DFT results

r2SCAN meta-GGA gives CdLiBO₃ [P1̄] (at a temperature of 300 K) a median mean free path (MFP) of heat-conducting phonons of 84 nm, a median velocity of the phonons responsible for heat conduction of 2.8 km s⁻¹ and a τ_median of heat-conducting phonons of 27 ps.
r²SCAN+rVV10 gives Ta₂Te₃ (tantalum telluride) [C2/m] (at a temperature of 300 K) a median mean free path (MFP) of heat-conducting phonons of 66 nm, a median velocity of the phonons responsible for heat conduction of 2.0 km s⁻¹ and a τ_median of heat-conducting phonons of 30 ps.
r2SCAN meta-GGA predicts that CaBa₂SeO₆ [Fm3̄m] (at a temperature of 600 K) has a median mean free path (MFP) of heat-conducting phonons of 21 nm, a median velocity of the phonons responsible for heat conduction of 2.9 km s⁻¹ and a τ_median of heat-conducting phonons of 5.7 ps.
r2SCAN meta-GGA predicts that NbGa₃Sr₃Si₂O₁₄ [P321] (at a temperature of 600 K) has a median mean free path (MFP) of heat-conducting phonons of 3.2 nm, a median velocity of the phonons responsible for heat conduction of 2.7 km s⁻¹ and a τ_median of heat-conducting phonons of 1.5 ps.
r2SCAN meta-GGA gives Pb₂As₃O₆Br [P2₁/m] (at a temperature of 300 K) a median mean free path (MFP) of heat-conducting phonons of 2.1 nm, a median velocity of the phonons responsible for heat conduction of 1.4 km s⁻¹ and a τ_median of heat-conducting phonons of 1.5 ps.
r²SCAN+U gives BiMnWO₆ (bismuth manganese tungsten oxide) [Cc] (at a temperature of 300 K) a median mean free path (MFP) of heat-conducting phonons of 13 nm, a median velocity of the phonons responsible for heat conduction of 1.9 km s⁻¹ and a τ_median of heat-conducting phonons of 6.4 ps.
r2SCAN meta-GGA gives ScGaAl₂O₆ (scandium gallium aluminum oxide) [C2/c] (at a temperature of 300 K) a median mean free path (MFP) of heat-conducting phonons of 67 nm, a median velocity of the phonons responsible for heat conduction of 4.4 km s⁻¹ and a τ_median of heat-conducting phonons of 13 ps.
r²SCAN+rVV10 predicts that EuMg₂Sb₂ (europium magnesium antimonide) [P3̄m1] (at a temperature of 300 K) has a median mean free path (MFP) of heat-conducting phonons of 39 nm, a median velocity of the phonons responsible for heat conduction of 1.7 km s⁻¹ and a τ_median of heat-conducting phonons of 23 ps.
r²SCAN+rVV10 predicts that BaSrMnSe₃ (barium strontium manganese selenide) [Pnma] (at a temperature of 300 K) has a median mean free path (MFP) of heat-conducting phonons of 13 nm, a median velocity of the phonons responsible for heat conduction of 1.8 km s⁻¹ and a τ_median of heat-conducting phonons of 7.3 ps.
r²SCAN+U+rVV10 gives Cs₃W₂Cl₉ (cesium tungsten chloride) [P6₃/mmc] (at a temperature of 300 K) a median mean free path (MFP) of heat-conducting phonons of 17 nm, a median velocity of the phonons responsible for heat conduction of 1.4 km s⁻¹ and a τ_median of heat-conducting phonons of 10 ps.
r2SCAN meta-GGA gives melilite-type Be₂La₂GeO₇ (at a temperature of 600 K) a median mean free path (MFP) of heat-conducting phonons of 34 nm, a median velocity of the phonons responsible for heat conduction of 3.4 km s⁻¹ and a τ_median of heat-conducting phonons of 8.4 ps.
r2SCAN meta-GGA gives chalcopyrite InGaP2 [I-42d] (at 300 K) a median mean free path (MFP) of heat-conducting phonons of 480 nm, a median velocity of the phonons responsible for heat conduction of 2.6 km s⁻¹ and a τ_median of heat-conducting phonons of 170 ps.
r2SCAN meta-GGA gives PtSi3P2 [P1] (at 300 K) a median mean free path (MFP) of heat-conducting phonons of 400 nm, a median velocity of the phonons responsible for heat conduction of 3.6 km s⁻¹ and a τ_median of heat-conducting phonons of 100 ps.
r2SCAN meta-GGA gives Ca6Sn2Ge [P-62m] (at 300 K) a median mean free path (MFP) of heat-conducting phonons of 17 nm, a median velocity of the phonons responsible for heat conduction of 2.5 km s⁻¹ and a τ_median of heat-conducting phonons of 5.7 ps.
r²SCAN+U predicts that TiTaO₄ (titanium tantalum oxide) [I4₁md] (at a temperature of 600 K) has a median mean free path (MFP) of heat-conducting phonons of 21 nm, a median velocity of the phonons responsible for heat conduction of 3.0 km s⁻¹ and a τ_median of heat-conducting phonons of 5.7 ps.
r²SCAN+rVV10 predicts that In₂CuAsTe₂ [I4̄m2] (at a temperature of 300 K) has a median mean free path (MFP) of heat-conducting phonons of 130 nm, a median velocity of the phonons responsible for heat conduction of 1.9 km s⁻¹ and a τ_median of heat-conducting phonons of 63 ps.